Calculated properties

compound  system  method  remark  result
near-interfacial N_Si defect with H incorporated in Si3N4-on-Si(001)  4.3 Å into the Si from interface 1  TASK  one site in one model; a metastable level in HSE06; the same calculation in HSE06 missed its lab check  transition level above valence band of Si (+2/+1) 0.19 eV
S on Si's site with added H near the interface of SiO2 on Si(001)  4.0 Å into the Si from interface 1  HISS  one site in one model; one charge is only metastable; the same calculation in HSE06 missed its lab check  transition level above valence band of Si (0/-1) 1.51 eV
O vacancy near the interface of HfO2/SiO2 on Si(001) (model 2)  1.6 Å into the amorphous SiO2 from interface 3, the second interface of SiO2 with HfO2, at a site bonded to 1 Hf + 2 Si  HISS  one site in one model; a metastable level in HSE06; the defect moves or rebonds away from this site; not converged with the cell's size; the same calculation in HSE06 missed its lab check  transition level above valence band of Si (+2/+1) 1.26 eV
Si on Hf's site near the interface of Hf0.5Zr0.5O2/SiO2 on Si(001)  0.8 Å into the amorphous SiO2 from interface 2, the first interface of SiO2 with Hf0.5Zr0.5O2, at a site bonded to 5 O  TASK  one site in one model; a metastable level in HSE06; the same calculation in HSE06 missed its lab check  transition level above valence band of Si (-1/-2) 0.95 eV